When ordered YSc0.5Al0.5N2 (I-4, tetragonal) is calculated with PBEsol, the G_VRH is 36.48 GPa, the Young's modulus (Voigt–Reuss–Hill average) is 100.7 GPa, the elastic tensor component C11 is 174.2 GPa and the elastic tensor component C12 is 126.6 GPa.
When Zn substituting for Al in MoSi2-type Au2Al (I4/mmm) (1 in 16) is calculated with r2SCAN+SOC, the average DOS within approximately ±0.4 eV of the Fermi level is 0.248 states/eV per atom.
When the (100) surface of Ca2Pd3Sb2 (C2/m) (9.9 Å film) is calculated with r2SCAN+SOC (remark: doubtful: it includes the strain energy of another functional's geometry), the surface energy γ is 0.8 J/m2.
When ordered Cd0.2Zn0.8O (I4/mmm, tetragonal) is calculated with HSE06, the lattice parameter a is 4.423 Å, the cell length b is 4.423 Å, the lattice parameter c is 21.75 Å, the mass density is 7.087 g cm⁻³, the average nearest-neighbor distance is 2.097 Å and the mean Cd–neighbor distance (6 nearest neighbors) is 2.256 Å.
When Na_{Sr} (10-fold site) in strontium orthovanadate (R-3m, rhombohedral) (1 in every 6 substituted) is calculated with HSE06 (remark: doubtful: it includes the strain energy of another functional's geometry), the energy of substitution is 5.9 eV.
We ran r2SCAN+D4 on the LiKO(010) surface (Cmce, orthorhombic) (9.5 Å thick) and found that its ionisation energy is 4.0 eV.
We ran OFR2 on O_{N} (site 2 of 3) in Zr4Hf3N7 (R3, rhombohedral) (1 in every 14 substituted) and found that its average DOS within approximately ±0.4 eV of the Fermi level is 0.330 states/eV per atom.
When the BiBaS2F(101) surface (P4/nmm, tetragonal) (11.8 Å thick) is calculated with HISS, the computed Eg^dir is 1.071 eV.
We ran PBEsol on a (100) slab of YTe2 (thickness of about 11 Å, with substitution of the outermost Te by S) (remark: doubtful) and found that its average DOS within approximately ±0.2 eV of the Fermi level is 0.334 states/eV per atom.
When InGaNAs (Pmc21) is calculated with HSE06, the computed Eg^dir is 0.381 eV.
We ran HSE06 on the ordered Sc0.8Ga0.2N(001) surface (Immm, orthorhombic) (7.8 Å thick) and found that its ionisation energy is 3.6 eV.
When Na_{Sr} (8-fold site) in monoclinic distrontium silicate (1 in every 8 substituted) is calculated with PBEsol+D3(BJ), the computed widest DOS gap near the Fermi level EF is 4.087 eV and the computed ε(lowest unoccupied) − ε(highest occupied) is 0.269 eV.